Calculated properties

Within HSE06@PBE, 4H-SiC (under biaxial strain of +3% in the (0001) plane) is found to have a theoretical smallest direct gap of 4.242 eV. As measured, unstrained SiC (3C, F-43m) has a smallest direct gap of 6.0 eV (298 K).
Within r2SCAN meta-GGA, BaTaNb2O6 (No. 38) (remark: doubtful: it includes the strain energy of another functional's geometry) is found to have a formation energy of -2.48 eV per atom.